First-principles data

Within r2SCAN meta-GGA, Ni5Si3 in P6_3/mcm (temperature: 900, phases: crystal) is found to have a crystal volume V at T = 900 K from ab initio MD of 11.53 Å³ per atom.